Calculated properties

r²SCAN ΔSCF on r²SCAN+rVV10 geometries gives a C atom (bonded to H, O and 2 C) of intact adsorbed iPrOH on fluorinated wurtzite ZnO(10-10), with 11.9 F per nm² (coverage 0.75 per nm²) (remark: not checked against measurements; the surface is metastable, as it has a lower form; a bond of the surface opens) a C 1s ΔBE relative to C bonded to H, O and 2 C in gaseous isopropyl alcohol of 0.99 eV, an initial-state part of the C 1s shift (relative to C bonded to H, O and 2 C in gaseous iPrOH) of 1.98 eV and a final-state (screening) part of the C 1s shift (relative to C bonded to H, O and 2 C in gaseous iPrOH) of -0.99 eV.
r²SCAN+rVV10 gives the reaction C2H4(g) → C2H4* (addition to dangling bonds; one C atom bonds to each site) at the two atoms of one dimer (bare Si and bare Si) on 3C-SiC(001)-2x1, H-covered except at the site (surface supercell of 1.52 nm²) a bond length d_C–Si in the reaction product (shorter of two new bonds) of 1.93 Å and a larger of the two new carbon–silicon bond lengths in the product structure of 1.93 Å.